magnesium monoxide (Fm-3m, no. 225), defect pair of substitutional Ga on the Mg site and substitutional Ga on the Mg site, charge -1, spin 1/2, about C2h symmetry, nucleus: Mg with 6 O at 2.07 to 2.12 Å, 4.23 Å from the atom with the most spin, mean of 2 alike
functional: DD-PBE0 on HSE06 geometries
remark: this charge is never the stable one
quadrupole coupling eQVzz/h of ²⁵Mg: -2.11 MHz
net spin on the atom (in its Voronoi cell): 0.004 electrons